Computed values

We ran DFT-LDA on the manganese cobalt silicide Mn₂CoSi (No. 139) and found that its lowest optical phonon frequency at Γ (imaginary shown as negative) is 176.1 cm^-1. When Cd₂Zn₂SSe₃ (No. 160) is calculated with PET-OMAD-S (machine-learned potential), the lowest optical phonon frequency at Γ (imaginary shown as negative) is 29.14 cm^-1. When La₅Cu₄Al intermetallic (No. 123) is calculated with GGA-PBEsol, the lowest optical phonon frequency at Γ (imaginary shown as negative) is 32.49 cm^-1. When CO2-III (Cmce) (at 2 GPa) is calculated with rVV10, the lowest optical phonon frequency at Γ (imaginary shown as negative) is 74.19 cm^-1. We ran PET-OMAD-S (machine-learned potential) on In₄AlAsSb₄ (No. 160) and found that its lowest optical phonon frequency at Γ (imaginary shown as negative) is 28.18 cm^-1. We ran r2SCAN meta-GGA on HfZrC2 (P4/mmm) and found that its lowest optical phonon frequency at Γ (imaginary shown as negative) is 179.7 cm^-1. We ran MACE-MPA-0 (machine-learned potential) on Pb₃SiO₅ (No. 140) and found that its lowest optical phonon frequency at Γ (imaginary shown as negative) is -153.9 cm^-1. When Mn₆NO (No. 148) is calculated with GGA-PBEsol (remark: not the ground state; doubtful), the lowest optical phonon frequency at Γ (imaginary shown as negative) is 118.3 cm^-1. When ScAgIn₂ intermetallic (No. 225) is calculated with SevenNet-l3i5 (machine-learned potential), the lowest optical phonon frequency at Γ (imaginary shown as negative) is 69.12 cm^-1. When Li3NbSeTe3 (R3m) is calculated with GGA-PBEsol, the lowest optical phonon frequency at Γ (imaginary shown as negative) is 27.32 cm^-1, the average electronic part of the relative permittivity is 4.497 and the mean long-wavelength refractive index is 2.121. When CuCo₂Ni intermetallic (No. 119) is calculated with GGA-PBEsol, the lowest optical phonon frequency at Γ (imaginary shown as negative) is 191.7 cm^-1. When Y₂Pd₆In intermetallic (No. 164) is calculated with r2SCAN meta-GGA, the lowest optical phonon frequency at Γ (imaginary shown as negative) is 73.14 cm^-1. We ran PET-OMat-S (machine-learned potential) on Ta₂Rh₃ intermetallic (No. 139) and found that its lowest optical phonon frequency at Γ (imaginary shown as negative) is 81.49 cm^-1. We ran PET-OMat-S (machine-learned potential) on Hf₃In₂ intermetallic (No. 166) and found that its lowest optical phonon frequency at Γ (imaginary shown as negative) is 90.07 cm^-1. When the gold scandium selenide AuScSe₂ (No. 156) is calculated with GGA-PBEsol, the lowest optical phonon frequency at Γ (imaginary shown as negative) is 31.03 cm^-1. We ran GGA-PBEsol on a sheet of B2NP and found that its lowest optical phonon frequency at Γ (imaginary shown as negative) is 201.2 cm^-1. We ran MACE-MPA-0+D3(BJ) (machine-learned potential) on HgZn₄Se₄Te (No. 160) and found that its lowest optical phonon frequency at Γ (imaginary shown as negative) is 13.93 cm^-1. We ran GGA-PBEsol on the chromium telluride Cr₃Te₄ (No. 148) and found that its lowest optical phonon frequency at Γ (imaginary shown as negative) is 70.01 cm^-1. We ran SevenNet-l3i5+D3(BJ) (machine-learned potential) on In4GaScN6 (P3) and found that its lowest optical phonon frequency at Γ (imaginary shown as negative) is 93.69 cm^-1. We ran PET-OMat-S (machine-learned potential) on Hf₂FeCo₆ intermetallic (No. 12) and found that its lowest optical phonon frequency at Γ (imaginary shown as negative) is 80.30 cm^-1. We ran SevenNet-0 (machine-learned potential) on Pt₁₂CuNi₂ intermetallic (No. 87) and found that its lowest optical phonon frequency at Γ (imaginary shown as negative) is 58.00 cm^-1. We ran PET-OMat-S (machine-learned potential) on Zr6Al2PN (C2/m) and found that its lowest optical phonon frequency at Γ (imaginary shown as negative) is 90.59 cm^-1. We ran PET-OMat-S (machine-learned potential) on ScTiMn4 (P4/mmm) and found that its lowest optical phonon frequency at Γ (imaginary shown as negative) is 117.0 cm^-1. When the cesium lithium chloride CsLi₂Cl₃ (No. 115) is calculated with DFT-LDA, the lowest optical phonon frequency at Γ (imaginary shown as negative) is 73.60 cm^-1. We ran PET-MAD-S 1.6 (machine-learned potential) on SrMgPd2Hg (I-4m2) and found that its lowest optical phonon frequency at Γ (imaginary shown as negative) is 76.17 cm^-1. When HfTi3P2 (I4mm) is calculated with GGA-PBEsol, the lowest optical phonon frequency at Γ (imaginary shown as negative) is 135.0 cm^-1. We ran PET-OMAD-S (machine-learned potential) on the potassium lithium thallium antimonide KLiTlSb (No. 160) and found that its lowest optical phonon frequency at Γ (imaginary shown as negative) is 75.28 cm^-1. When FeCo₂Pb intermetallic (No. 225) is calculated with BEEF-vdW, the lowest optical phonon frequency at Γ (imaginary shown as negative) is 143.0 cm^-1. We ran MEAM (force field) on Pt₅Cu intermetallic (No. 38) and found that its lowest optical phonon frequency at Γ (imaginary shown as negative) is 63.86 cm^-1. When NiPd₈In₅ intermetallic (No. 38) is calculated with MACE-MPA-0 (machine-learned potential), the lowest optical phonon frequency at Γ (imaginary shown as negative) is 26.11 cm^-1. When the rhodium manganese selenide Rh₂MnSe₆ (No. 12) is calculated with PET-OMat-S (machine-learned potential), the lowest optical phonon frequency at Γ (imaginary shown as negative) is 81.10 cm^-1. We ran GGA-PBEsol on B₄NP₂As (No. 25) and found that its lowest optical phonon frequency at Γ (imaginary shown as negative) is 142.1 cm^-1.